First-principles data

formula; space group; system; functional; remark; result
InGaZnO4 (amorphous, low density, 5.24 g/cm³); -; "O atom (bonded to 1 In and 2 Ga; 3.85 Å from the defect) at an O vacancy holding one H (charge +1; as H on metal; the missing O was bonded to 2 Ga and 2 Zn; nearest metals Ga at 1.8 Å, Ga at 1.9 Å, Zn at 2.6 Å, Zn at 3.3 Å and Zn at 3.6 Å)"; r2SCAN meta-GGA; "such values missed their lab check; a learned potential made the glass"; "electric quadrupole coupling constant C_Q of the O-17 nucleus 5.11 MHz; EFG tensor asymmetry 0.18"
dimethylaluminum chloride on clean Mo(110); -; intact molecule, surface coverage 0.89 nm^-2; r2SCAN+rVV10; at best metastable, as a reacted form is lower in r2SCAN+rVV10; work function shift upon adsorption -0.50 eV
OH-terminated a-Ta2O5 (4.7 groups/nm²) following O–H* + Ru(C5H4C2H5)2(g) → O–Ru(C5H4C2H5)* + C5H5C2H5(g); -; reaction Ru(EtCp)* + H2 → RuH* + EtCpH, A = 1.27 nm² per cell; HSE06-D3(BJ)//r2SCAN+rVV10; "not checked against measurements; a lower path may exist; one patch of a glass that a learned potential made; the adsorbed molecule has a nearly broken bond; the saddle covers only part of the step; the slab has a lower form"; activation energy E_a referenced to the adsorbed state 1.49 eV
second intermediate in the aqueous cleavage of the Si-N bond of Si(NH2)F2-NH2 (a cluster model of silicon nitride) by water; -; "3 further explicit waters, in pure water, associative path; at this point: adduct"; B3LYP-D4/C-PCM; -; "Si–N(leaving group) distance 1.762 Å; interatomic distance between Si and O in the new bond 1.722 Å; angle between the newly formed bond and the leaving-group bond 114 deg"
one Zn atom on free-standing monolayer 1H-NbS2 with two S vacancies, one in each face and as close as they can be; -; where it lands; rev-vdW-DF2; -; "Bader charge of Zn 0.20 e; site-projected moment of Zn (Hirshfeld scheme) 0.00 μB; net magnetic moment (spin) 0 μB; minimum Zn–Nb separation 2.82 Å"
titanium disilicide; Fddd; vacancy-mediated Fe diffusion, Ti-site substitutional–vacancy pair, vacancy also on the Ti site, a shortest and c longest axis; RPBE on r2SCAN geometries; -; magnetic moment of Fe at the transition state 0.0 μB
aqueous-phase reaction C5H9NO4 = C5H8NO4⁻ + H⁺; -; ligand, in any protonation state: L-glutamate; DLPNO-CCSD(T)/CBS//B3LYP-D4 plus ωB97M-V/SMD solvation with no outer waters and a literature proton hydration energy; "the same calculation in ωB97M-V/SMD missed its lab check; the method's mean absolute error on like measurements is 3.2 log units"; ionisation constant pKa at 25 °C 6.0
gas-phase dissociation Rh(C5Me5)(C2H4)⁺ → Rh(C2H4)⁺ + C5Me5; -; -; ωB97M-V//ωB97X-D3(BJ); not checked against measurements; dissociation energy D_0 4.24 eV
amorphous In-Ga-Zn oxide (In:Ga:Zn = 5:1:6); -; Zn atom (bonded to 4 O at 1.95 to 2.06 Å), defect-free, quenched sample 3; r2SCAN with semicore states; "such values missed their lab check; a learned potential made the glass"; ⁶⁷Zn C_Q -19.7 MHz
O2 adsorbed on a bare RuO2(110) slab; -; intact molecule, surface coverage 0.85 nm^-2; rev-vdW-DF2; -; shortest interfacial O-Ru bond, adsorbate O to substrate Ru 2.01 Å
the gas-phase dissociation AlHI2 → AlI2 + H; -; -; ωB97M-V//ωB97X-D3(BJ); not checked against measurements; bond dissociation energy D_0 3.43 eV
gas-phase dissociation TeH(NEtMe)⁻ (in loosely held pieces) → TeH⁻ + NEtMe; -; -; ωB97M-V//ωB97X-D3(BJ); not checked against measurements; dissociation energy D_0 0.32 eV
reaction Ti(N(CH3)2)2Cl* + AlH3Cl* → TiH(N(CH3)2)2Cl* + AlH2Cl* on Al-terminated Al3Ti(110); -; -; rev-vdW-DF2; -; "d(Al–H) at the transition state for the bond being cleaved 2.48 Å; forming Ti-H bond distance at the TS 2.96 Å; abs(ν_imag) at the TS, rigid slab 281 cm⁻¹; q_Bader(ads) at the TS -2.61 e; ZPVE correction to the forward barrier height -0.02 eV"
dissociation step Al(CH3CH(CH2)CH3)2F(ad) → Al(CH3CH(CH2)CH3)2(ad) + F(ad) on the Al-terminated γ-TiAl(110) slab; -; -; harmonic transition-state theory on r2SCAN+rVV10//rev-vdW-DF2; "the same calculation in rev-vdW-DF2 missed its lab check on barriers; the slab's lower magnetic state isn't used"; "log10(k_1/s⁻¹), forward step, T = 200 °C 5.7; log10(k_1/s⁻¹), forward step, T = 300 °C 7.0; log10(k_1/s⁻¹), forward step, T = 400 °C 7.9; log10 of the reverse rate coefficient in s⁻¹ per surface site at 300 °C, for unit coverages of the reacting species 10.9; common logarithm of the reaction probability per molecule striking the surface from the gas at 300 °C 0.0"
amorphous HfF4; -; reaction HfBr3* + F* + SiBr4(g) → HfBr4* + SiFBr3(g) at a top Hf atom (originally bonded to 6 F), 1.39 nm² cell; HSE06-D3(BJ)//r2SCAN+rVV10; "not checked against measurements; a state may be metastable; one site of one small amorphous model"; reaction energy of the ligand's uptake 0.31 eV
O_i in a-In-Ga-Zn-O (In:Ga:Zn = 1:3:6); -; at a site where it rests at charge 0 as a peroxide ion, with O bonded to Ga at 1.94 Å, Ga at 1.97 Å, Zn at 2.35 Å, and O bonded to Zn at 2.06 Å, Zn at 2.32 Å, Zn at 2.49 Å, Fermi level at the conduction band minimum, against ½O2; HISS; "a learned potential made the glass; not checked against measurements, and a related check on crystals missed; a single hole may be bound too weakly; one site in one model; a lower form of another sort isn't counted"; formation energy in charge state -1 -0.27 eV
bare W(110); -; "tricarbonyl(cycloheptatriene)molybdenum adsorbed on a full inhibitor layer of acetylacetone (enol) (bound by Hacac → C5H7O2* + ½ H2; 2.7 per nm²), less one molecule per cell,, 1.48 nm² cell"; transition-state theory on r2SCAN+rVV10; "not checked against measurements; with estimated vibrations"; "Arrhenius parameter E_a of molecular desorption at 250 °C 4.39 eV; log10 of the pre-exponential factor for molecular desorption in s⁻¹ at 250 °C 21.6; log10[k_des,mol (s⁻¹)] at 150 °C -30.7; log10[k_des,mol (s⁻¹)] at 250 °C -20.7; log10[k_des,mol (s⁻¹)] at 350 °C -13.9"
wurtzite Al0.75Sc0.25N with Y on 16.7% of the cation sites; -; (0001) film at 0% biaxial strain, one quasi-random Al28Sc12Y8N48 cell; r2SCAN meta-GGA; not checked against measurements; √(C_33^D/ρ) 8.05 km/s
the gas-phase dissociative ionization e⁻ + 1,3-C4H6 → C2H3⁺ + C2H3 + 2 e⁻; -; parent molecule: 1,3-butadiene; r2SCAN-D4//ωB97X-D3(BJ); -; E_th (thermochemical, 0 K) 13.38 eV
Y–O bond cleavage in Y(OH)2(H2O)-OY(OH)2(H2O) (a cluster model of Y2O3) by HCl in aqueous solution; -; 3 more waters included explicitly, 1 mol dm⁻³ etchant with its components already associated, metal first takes up the new ligand; r2SCAN-D4/SMD//B3LYP-D4; "this method missed its lab check; the change with temperature is unreliable; the metal has fewer neighbors than in many solids, so may react far more easily than its film; the metal may hold too few waters; ωB97M-V's barriers on metals are below measured ones; forms with a further bridge, which can be much lower, were left out"; log10 of the pseudo-first-order Eyring rate constant per bond in s⁻¹ at 80 °C and 1 mol/L preassociated etchant 5.5
gas-phase dissociative ionization e⁻ + GeMeF → GeMe⁺ + F + 2 e⁻; -; -; CCSD(T)//ωB97X-D3(BJ); not checked against measurements; E_th (thermochemical, 0 K) 12.47 eV
4H-SiC/SiO2 heterostructure formed on the polar faces (model no. 2); -; "C atom (bonded to 4 Si at 1.89 to 1.94 Å; 1.9 Å from the defect's centre; 1.3 Å into the 4H-SiC from the interface at the Si face (0001) of 4H-SiC) at a Si dangling bond (backed by three C) (charge 0; spin moment 1 μB; 0.8 Å into the 4H-SiC from the interface at the Si face (0001) of 4H-SiC) in a stack"; PBEsol ΔSCF on HSE06 geometries; "atoms' shifts narrowly missed their lab check; one small model of the interface; the mean of any spin-split line"; C 1s BE shift (reference: mean peak position inside defect-free 4H-SiC) 0.26 eV
the reaction CHCHCHCHC* → CHCHCHC* + CH* on Al/Rh-terminated RhAl(110); -; -; rev-vdW-DF2; -; "C–C separation in the transition state of the bond undergoing scission 2.39 Å; abs(ν_imag) at the TS, rigid slab 183 cm⁻¹; q_Bader(ads) at the TS -1.83 e; ZPVE correction to the forward barrier height -0.07 eV"
a-InGaZnO (In:Ga:Zn = 1:1:2); -; "In atom (neighbours O at 2.05, 2.09, 2.11, 2.14 and 2.20 Å; nearest metal Zn at 2.95 Å), pristine, quenched model 5"; LAK ΔSCF on r2SCAN geometries; "not checked against measurements; a learned potential made the glass"; In 3d BE shift vs. mean In BE of the defect-free film -0.03 eV